- m-HfO2(-111) bearing 2.3 nm⁻² terminal and 2.3 nm⁻² bridging OH, then dosed with 0.8 nm⁻² HCl, recoil ejection of Cl from the surface, outermost Cl atom with 1 Cl-Hf bond to the surface, 6.114 eV recoil along the outward surface normal, 1.31 nm² cell, 0 K, single trajectory: r²SCAN molecular dynamics force on chlorine directed back towards the surface at 10.3 fs 1.70 eV/Å, force on chlorine directed back towards the surface at 19.3 fs 1.51 eV/Å, force on chlorine directed back towards the surface at 29.8 fs 1.19 eV/Å, force on chlorine directed back towards the surface at 40.3 fs 0.93 eV/Å, force on chlorine directed back towards the surface at 52.3 fs 0.72 eV/Å
- initially bare TiN(111), ending in Ti, then modified (N replaced by 3 Cl: 3.2 per nm²), recoil ejection of Cl from the surface, T = 0 K, cell area A = 0.93 nm², E_recoil = 5.047 eV, outward and ⊥ surface, outermost Cl bound to 3 substrate Ti atoms, single trajectory: r²SCAN molecular dynamics force on chlorine directed back towards the surface at 10.07 fs 2.00 eV/Å, force on chlorine directed back towards the surface at 21.82 fs 1.82 eV/Å, force on chlorine directed back towards the surface at 35.43 fs 1.46 eV/Å, force on chlorine directed back towards the surface at 48.54 fs 1.14 eV/Å, force on chlorine directed back towards the surface at 65.38 fs 0.77 eV/Å, force on chlorine directed back towards the surface at 85.03 fs 0.49 eV/Å